Simulation summary

Q: What does PBEsol ΔSCF on r2SCAN+rVV10 geometries give for a surface Hf atom (bonded to 6 O, and to N of the adsorbate; 1.7 Å below the adsorbate-free surface's top heavy atom) beside intact adsorbed NH on hydroxyl-covered monoclinic HfO2(-111) with OH densities of 2.3 nm⁻² (terminal) and 2.3 nm⁻² (bridging) (coverage 0.76 per nm²) (remark: its lab check passed, but had no case like this; less sure for a transition metal in a compound)?
A: The core-level Hf 4f7/2 binding-energy shift (relative to the substrate's own line) is -0.09 eV.